Simulation summary

amorphous InGaZnO4 (a-InGaZnO4), In atom (bonded to 6 O; 3.59 Å from the defect) at an O vacancy (charge +2; the missing O was bonded to 1 In, 1 Ga and 2 Zn; nearest metals Zn at 2.2 Å, Zn at 2.4 Å, In at 2.4 Å, Ga at 3.0 Å and In at 3.6 Å) / LAK on r2SCAN geometries (remark: such values missed their lab check, which had only other elements; a learned potential made the glass; includes a lasting rearrangement of the glass) / ¹¹⁵In nuclear quadrupole coupling constant (C_Q) -235 MHz